Computed values

formula & case & theory & remark & E_seg vs. substitutional solute in bulk NiAl (E_seg < 0: segregation favored) [eV] \\
\hline
Sn substituting for Al at the Σ3 (112)[1-10] symmetric tilt grain boundary in CsCl-type NiAl & substituting on the most compressed Al site, one solute atom per 0.80 nm² & r2SCAN meta-GGA & not checked against measurements & 0.00 \\